DFT results

Within HSE06 hybrid DFT, K10Na8Ge16O (space group P1) is found to have a total magnetic moment per atom of 0.0 μ_B/atom.